{"compound": "Sr2RuRhGe2", "space_group": "P-4m2", "method": "r2SCAN", "volume-normalised absorption cross-section of a small spherical particle in water over 400–700 nm [μm²/μm³]": 19, "volume-normalised absorption cross-section of a small spherical particle in water over 700–1350 nm [μm²/μm³]": 6.3}